Computed values

crystal & case & method & remark & result \\
\hline
the reaction Al(acac)(CH3)* → Al(CH3)* + acac* on Ru(10-15) & acac: acetylacetonate & RPBE//rev-vdW-DF2 & the saddle is mainly another motion than the bond's breaking & Ea from the adsorbed reactant 0.74 eV \\
wz-Al0.75Sc0.25N with a cation-site Y concentration of 12.5% & stress-free, one quasi-random Al30Sc12Y6N48 cell, single domain & DFT (LDA) & the same calculation in r2SCAN+rVV10 missed its lab check & piezoelectric strain coefficient d33 31.9 pm/V; piezoelectric strain coefficient d31 -11.9 pm/V; piezoelectric strain coefficient d15 -3.2 pm/V; film piezoelectric modulus d33,f under substrate clamping, along c 15.14 pm/V \\
La–Lu pair (neutral atoms, isolated) & lowest electronic state found & scalar-relativistic r²SCAN & - & energy of the highest occupied orbital at an internuclear distance of 0.4 Å -4.80 eV; energy of the highest occupied orbital at an internuclear distance of 0.45 Å -2.79 eV; energy of the highest occupied orbital at an internuclear distance of 0.5 Å -4.41 eV; energy of the highest occupied orbital at an internuclear distance of 0.6 Å -4.12 eV; energy of the highest occupied orbital at an internuclear distance of 0.7 Å -1.80 eV; energy of the highest occupied orbital at an internuclear distance of 0.8 Å -3.69 eV \\
B3 AlAs & interstitial fluorine atom, in the growth that favours it most, with chemical potentials relative to the elements of -4.75 eV for F & r²SCAN with HSE06 band edges & a lower state may be missing; not checked against measurements & charge-state +1 formation energy (EF at the VB maximum) 2.04 eV; charge-state -1 formation energy (EF at the VB maximum) 2.91 eV; formation energy (EF = Eg/2) 1.87 eV \\